Simulation summary

When trigonal Zn2Mn3Cr4SbS8 (P31m) is calculated with DFT-r2SCAN, the formation energy from the elements is -0.74 eV/atom. When tetragonal Rb2K2Ge9 (I4mm) is calculated with r²SCANh, the formation energy from the elements is -0.13 eV/atom. When Ir2GaAl (P4/mmm) is calculated with DFT-PBEsol, the formation energy from the elements is -0.66 eV/atom. In the lab, Ta2Si (I4/mcm) shows a formation enthalpy of -127 kJ/mol (298 K). When tetragonal Ta2Si (I4/mcm) is calculated with DFT-r2SCAN, the formation energy from the elements is -0.61 eV/atom.